Simulation summary

[HSE06] 4H-SiC (P63mc), interstitial C, 4H polytype, charge 0, spin 1, about Cs symmetry, nucleus: Si with 4 C at 1.78 to 1.89 Å, 2.64 Å from the atom with the most spin: net spin on the atom (in its Voronoi cell) = 0.055 electrons, net s spin on the atom (in its PAW sphere) = 0.011 electrons, net p spin on the atom (in its PAW sphere) = 0.020 electrons, net d spin on the atom (in its PAW sphere) = 0.015 electrons